First-principles data

Calculations on a vacuum-separated HfO2 (101) slab containing 8 cation planes and constructed from the non-centrosymmetric orthorhombic structure (space group Pca2_1) (polar axis c, with 4 H2O taken up on each face per 36 Å² cell) with r2SCAN+rVV10 (remark: not checked against measurements; it may have no barrier to the lower form; only metastable) yield a mean cation–O bond length for 3-coordinate O on the negatively polarized surface of 2.09 Å, an average Bader charge of O bonded to 3 cations at the negative polar face of -1.31 e, a mean bond length ⟨d⟩ between OH and its 1 cation neighbour on the face with negative bound charge of 2.08 Å, a ⟨q_Bader⟩ for OH coordinated by 1 cation on the negative polar face of -0.67 e, an average bond length of OH coordinated to 2 cations on the negatively polarized surface of 2.14 Å and a mean Bader charge on OH bonded to 2 cations at the negative polar face of -0.68 e.
With r2SCAN+rVV10, we obtain for one Hf atom on free-standing monolayer h-BN with a six-atom hole (one ring) whose 6 rim atoms each carry one H (remark: not checked against measurements; a trap on the path costs more to leave; assumes that the spin changes freely) a through-sheet diffusion barrier from where the atom lands of 0.32 eV.
Calculations on the reaction Se-Se + HF → Se-F + H-Se of one molecule with one Se-Se bond in GeSe2 (amorphous) (at one 2.31 Å bond picked as typical, with the attacked Se bonded to 1 Se and 1 Ge, and the leaving Se to 1 Se and 1 Ge at an angle of 100° to the bond) with transition-state theory on r2SCAN+rVV10 (remark: not checked against measurements; a learned potential made the glass; the attacked bond doesn't fully break; no tunnelling or back reaction) yield a base-10 logarithm of the ZPE-inclusive rate prefactor in s⁻¹ at 900 °C of 12.1.
With transition-state theory on r2SCAN+rVV10, we obtain for hexafluoroacetylacetone (enol) adsorbed on bare Cu(111) (0.88 nm² cell, gas at 10 Pa) a log10 of the equilibrium fractional coverage of the molecular (non-dissociated) precursor state at 250 °C, ignoring its reactions of -6.5.
With r2SCAN on r2SCAN+rVV10 geometries, we obtain for an O atom (bonded to 2 O, and to Al of the surface) of intact adsorbed O3 on bare Al(111) (coverage 0.91 per nm²) (remark: at best metastable, as a reacted form is lower) a ground-state QTAIM charge of O of -0.32 e, an atoms-in-molecules (AIM) charge on O with the core vacancy present and its charge counted of -0.25 e and a Bader electrons gained by the adsorbate upon core-hole creation (overestimates the charge transfer) of 0.91.
Calculations on a surface O atom (bonded to H and Si, and to Hf of the adsorbate; level with the adsorbate-free surface's top heavy atom) beside the adsorbed product of the step O-H* + Hf(OiPr)4 → O-Hf(OiPr)3* + iPrOH on α-cristobalite SiO2(101) surface with 4.9 single silanol groups per nm² (coverage 0.61 per nm²) with r2SCAN on r2SCAN+rVV10 geometries (remark: the product may have lower forms) yield a ground-state QTAIM charge of O of -1.46 e and an atoms-in-molecules (AIM) charge on O with the core vacancy present and its charge counted of -1.03 e.
Calculations on [Fe(H3SiO4)(H2O)5]²⁺ dissolved in water (octahedral, sextet, ligand bound by 1 O, protonated at O ×3; ligand, in any protonation state: silicate) with B3LYP-D4/C-PCM with no outer waters yield a d(Fe–O_ligand) of 1.843 Å, a shortest Fe–Ow bond distance of 2.076 Å and a maximum Fe–O(water) bond length of 2.107 Å.
With HISS, we obtain for near-interface W_Ga plus H in an a-HfO2/a-InGa3Zn2O8 stack (5.8 Å into the amorphous InGa3Zn2O8 from interface 1) (remark: one site in one model; the glass itself may hold the carrier; includes a wider rearrangement of the stack; the same calculation in HSE06 missed its lab check) a +4/+3 trap level above the valence band edge of amorphous InGa3Zn2O8 of 2.90 eV.
Calculations on F2 on NH-terminated TiN(111), with 1 ML NH in the next-layer N sites (coverage 1.08 per nm², reacted: split into 2 × F (on Ti), 1 F-F bond opened) with r2SCAN+rVV10 (remark: an idealized termination) yield a summed Bader charge over the original adsorbate atoms of -1.40 e and a work function change upon adsorption of 1.61 eV.
With r2SCAN meta-GGA, we obtain for an O atom (bonded to 2 In, 1 Ga and 1 Zn; to 1 In, 1 Ga and 1 Zn without the defect; 3.45 Å from the defect) at interstitial H (charge +1; as a hydroxyl; nearest metals Ga at 2.4 Å, Zn at 2.5 Å, Ga at 2.5 Å, Ga at 2.8 Å and In at 2.9 Å) in amorphous In-Ga-Zn oxide (In:Ga:Zn = 2:2:1) (remark: such values missed their lab check; a learned potential made the glass; includes a lasting rearrangement of the glass) a ¹⁷O quadrupole coupling constant (C_Q) of -1.70 MHz and an EFG tensor asymmetry of 0.71.
With ωB97X-D3(BJ), we obtain for gaseous Ru(CO)2(N2)⁻ (doublet, anion of: dicarbonyl(dinitrogen)ruthenium) a shortest central atom–ligand distance d(Ru–C) of 1.805 Å, a maximum centre-to-ligand Ru–C distance of 1.848 Å, a r(Ru-N) (center to ligand) of 2.002 Å, an angle subtended at Ru by two C atoms of 91 deg, a minimum bond angle θ(C–Ru–N) of 104 deg and a largest angle subtended at Ru by C and N of 166 deg.
Calculations on wurtzite AlN co-doped with Ca (16.7% of cation sites) and Ti (16.7% of cation sites) ((0001) film at +3% biaxial strain, one quasi-random Al32Ca8Ti8N48 cell) with r2SCAN+rVV10 (remark: not checked against measurements) yield an open-circuit LA velocity along c, vL^D of 8.39 km/s.
With r2SCAN+rVV10, we obtain for O2 on P's site in free-standing monolayer phosphorene (remark: not checked against measurements) a formation energy when neutral (from O2 gas and black P) of -3.71 eV and a formation energy when neutral (with P from the monolayer itself and the rest from the elements) of -3.61 eV.
Calculations on the reaction TaCp(CO)4(g) + 3 Al(CH3)3(g) → Al3Ta(s) + CpH(g) + 5/2 C2H4(g) + 4 CO(g) + 4 CH4(g) with rev-vdW-DF2 (remark: this method missed its lab check, putting depositions too far uphill) yield a ΔEel for the reaction of 2.63 eV, a free energy change of the reaction at 200 °C, 1 bar of each gas of -1.56 eV, a free energy change of the reaction at 300 °C, 1 bar of each gas of -2.39 eV and a free energy change of the reaction at 400 °C, 1 bar of each gas of -3.19 eV.
With HSE06 ΔSCF on r2SCAN+rVV10 geometries, we obtain for an In atom (bonded to 3 C, and to O of the surface) of intact adsorbed InEt3 on pristine surface of amorphous InGaZnO4 (coverage 0.86 per nm²) (remark: its lab check passed, but had no case like this; one small patch, and a learned potential made the glass; at best metastable, as a reacted form is lower) a binding energy offset of the indium 3d5/2 photoemission peak from the substrate's own peak of -0.94 eV.
Calculations on a single Ru adatom on Rh(100) with transition-state theory on r2SCAN+rVV10 (remark: this method missed its lab check on barriers; the program warned about an electronic state; functionals disagree on its spin; the prefactor is assumed, and may be tenfold off) yield a Γex per path for adatom exchange with a surface atom at 25 °C of 1.3e-06 s⁻¹, a Γex per path for adatom exchange with a surface atom at 100 °C of 0.0062 s⁻¹, a Γex per path for adatom exchange with a surface atom at 250 °C of 98 s⁻¹ and a Γex per path for adatom exchange with a surface atom at 400 °C of 21000 s⁻¹.